Crystal & Symmetry & Case & Functional & Remark & Result \\
\hline
C$_{3}$F$_{6}$ & P$\bar{1}$, no. 2 & under 2 GPa pressure & HSE06+D3(BJ) & - & computed smallest direct gap 6.719 eV \\
Ag$_{2}$Li$_{2}$MoO$_{4}$ & C2/m, no. 12 & in the unit cell of Na$_{2}$Li$_{2}$MoO$_{4}$ & HSE & - & computed band gap 0.00 eV \\
Ta$_{8}$Ru$_{3}$Zn & P4/mmm, no. 123 & - & GGA-PBEsol & - & volume 16.2 Å³ per atom \\
Sc3In & Pm-3m & - & HSE & - & bulk modulus 66 GPa \\
NiCr$_{2}$S$_{4}$ & C2/m, no. 12 & - & HSE & doubtful & net magnetic moment 0.57 μB per atom \\
InAl4PAs4 & Imm2 & - & MACE-MPA-0 (machine-learned potential) & - & formation energy -0.45 eV per atom \\
Zr3TiSb2As2 & P-3m1 & P3m1 order with 5% unlike pairs & PET-MAD-S 1.6 (machine-learned potential) & - & bulk modulus 104 GPa \\
RuCo$_{2}$Si$_{4}$ & R$\bar{3}$m, no. 166 & - & RPA@r2SCAN & - & formation energy -0.21 eV per atom \\
Cs$_{2}$TeAt$_{6}$ & I4/mmm, no. 139 & - & HSE & - & volume 50.4 Å³ per atom \\
TiCoCu & P4/nmm, no. 129 & - & GGA-PBEsol & - & formation energy -0.21 eV per atom \\
Hf2Sn & P63/mmc & - & LDA & - & elastic constant C33 269.7 GPa; elastic constant C44 48.98 GPa; Poisson's ratio (Hill average) 0.301; longitudinal speed of sound in a polycrystal 4.058 km/s; transverse speed of sound in a polycrystal 2.166 km/s; elastic Debye temperature 263.9 K \\
Ti$_{2}$W$_{2}$CoPt$_{3}$Si$_{8}$ & C2/m, no. 12 & - & GGA-PBEsol & - & lattice constant a 9.598 Å; lattice constant b 6.696 Å; lattice constant c 8.485 Å; density 9.791 g/cm³; mean distance to the nearest neighbour 2.424 Å; β of the conventional cell 124.0 ° \\
Sr$_{2}$RhFeSi$_{2}$ & P$\bar{4}$m2, no. 115 & - & PBEsol+DMFT & - & largest lasting moment of a d shell in the paramagnet 0.316 μB; largest instantaneous moment of a d shell 1.724 μB; mass enhancement of the quasiparticles 1.176 \\
MgAgScSe3 & Cm & - & PET-OMat-S+D3(BJ) (machine-learned potential) & - & shear modulus (Hill average) 6.52 GPa; Young's modulus (Hill average) 18.75 GPa; Poisson's ratio (Hill average) 0.439; longitudinal speed of sound in a polycrystal 3.740 km/s; transverse speed of sound in a polycrystal 1.232 km/s; elastic Debye temperature 139.7 K \\
C$_{10}$H$_{10}$I$_{2}$CdN$_{6}$O$_{2}$ & P$\bar{1}$, no. 2 & - & vdW-DF2 & doubtful & mean electron effective mass 4.52 electron masses \\
Au$_{3}$Cu$_{7}$ & C2/m, no. 12 & - & GGA-PBEsol & - & density of states within about 0.2 eV of the Fermi level 0.279 states/eV per atom; shear modulus (Hill average) 49.54 GPa; Young's modulus (Hill average) 135.5 GPa; Poisson's ratio (Hill average) 0.368; longitudinal speed of sound in a polycrystal 4.250 km/s; transverse speed of sound in a polycrystal 1.944 km/s \\
K$_{4}$NaLiB$_{2}$P$_{4}$ & Cm, no. 8 & - & GGA-PBEsol & - & onset of strong absorption (10 per μm) 2.294 eV; reflectance at 589 nm 27.81 %; refractive index at 589 nm 3.226; extinction coefficient at 589 nm 0.123; refractive index at 193 nm 1.610; extinction coefficient at 193 nm 1.605 \\
ZrNb$_{2}$SiC$_{4}$ & R3m, no. 160 & - & PET-OMat-S (machine-learned potential) & without LO-TO splitting & highest zone-center phonon frequency 644 cm⁻¹ \\
Pt3Al4 & R-3m & on the lattice of Rh3Al4 & r²SCAN & - & density of states within about 0.2 eV of the Fermi level 0.320 states/eV per atom \\
Na3Ba3As2Bi & P-62m & at 1.5 GPa & r²SCAN & - & mean electron effective mass 0.30 electron masses \\
In$_{13}$C$_{2}$ & R$\bar{3}$m, no. 166 & - & HSE & - & computed band gap 0.00 eV \\
Pd2NiSi4 & C2/m & - & HSE & - & density of states within about 0.2 eV of the Fermi level 0.264 states/eV per atom \\
Ru$_{2}$CoAgAl$_{6}$ & Amm2, no. 38 & under 10 GPa pressure & r²SCAN & - & density of states within about 0.2 eV of the Fermi level 0.342 states/eV per atom \\
Lu$_{3}$In$_{5}$ & Cmmm, no. 65 & - & GGA-PBEsol & - & lowest optical phonon at the zone centre (negative if imaginary) 35.75 cm⁻¹ \\